With transition-state theory on optB88-vdW//r2SCAN+rVV10, we obtain for HfCl4 adsorbed on a full inhibitor layer of butylphosphonic acid (bound by BuPO3H2 + OH* → PC4H10O3* + H2O; 3.4 per nm²) on amorphous SiO2 with 4.1 OH per nm² (1.45 nm² cell, gas at 10 Pa) (remark: not checked against measurements; one patch of a glass that a learned potential made; the slab has a lower form; with estimated vibrations) a log10(θ) at adsorption-desorption equilibrium for the intact molecule, 250 °C, reactions ignored of 0.0.